Calculated properties

| formula | space group | theory | result | experiment |
|---|---|---|---|---|
| BaSrS4 | P4/nbm | r²SCAN | volume 25.8 Å3/atom | - |
| AlAsO₄ | Cmmm | GGA-PBE | formation enthalpy -1.91 eV/atom | AlAsO4 (P3121): formation enthalpy -1431.1 kJ/mol (298.15 K) |